{"formula": "trigonal In2AlNP2 (11-20)", "sg": "P3m1", "case": "7.7 Å film", "xc": "HSEsol", "EA [eV]": 4.2}
{"formula": "monoclinic ZrTiO4 (001)", "sg": "P2/c", "case": "10.2 Å film", "xc": "PBEsol", "EA [eV]": 3.8}